Calculated properties

m-HfO2, tungsten-silicon pair (W_Hf–Si_Hf), defect charge -1, electron spin 1/2, point symmetry ~C1 / HSE06 hybrid DFT (remark: may be spin-contaminated) / total spin-up minus spin-down population of the Hf atoms 0.02 electrons / total spin-up minus spin-down population of the O atoms 0.08 electrons / total spin-up minus spin-down population of the Si atoms -0.60 electrons / total spin-up minus spin-down population of the W atoms 1.50 electrons